{"compound": "hydroxyl-covered anatase TiO2(001) with a terminal OH density of 4.7 × 10¹⁴ cm⁻²", "system": "Ta atom (in C8H24N4Ta; bonded to 4 N, and to O of the surface) of the adsorbed product of the step O-H* + Ta(NMe2)5 → O-Ta(NMe2)4* + HNMe2, at a coverage of 0.78/nm²", "method": "r²SCAN+rVV10", "remark": "the real surface's full reconstruction is left out; the product may have lower forms", "shortest Ta–N bond [Å]": 1.94, "longest Ta-N bond distance [Å]": 2.06, "interatomic distance of the Ta-O bond (adsorbate to substrate) [Å]": 2.10, "height h above the top non-H atom of the adsorbate-free slab [Å]": 2.2}
{"compound": "Ru(0001), with a full layer of H in fcc hollows", "system": "Ta atom (in C16H40N4Ta, which has no bond to the surface; bonded to 4 N) of reacted Ta(NtBu)(NEt2)3 (turned into C16H40N4Ta (with H from the slab, with no bond to the surface)), coverage 0.63 per nm²", "method": "r²SCAN+rVV10", "remark": "other products may be lower", "shortest Ta–N bond [Å]": 1.77, "longest Ta-N bond distance [Å]": 2.22, "height h above the top non-H atom of the adsorbate-free slab [Å]": 4.9}
{"compound": "adsorbate-free cubic-phase TaN(100) with structural distortion", "system": "surface Ta atom (bonded to 5 N, and to C of the adsorbate; 0.5 Å below the adsorbate-free surface's top heavy atom) beside intact adsorbed acetone, at a coverage of 0.65/nm²", "method": "r²SCAN+rVV10", "remark": "the thin slab distorts; the surface is metastable, as it has a lower form", "shortest Ta–N bond [Å]": 2.18, "longest Ta-N bond distance [Å]": 2.36, "distance from surface Ta to the bonded C atom of the adsorbate [Å]": 2.29}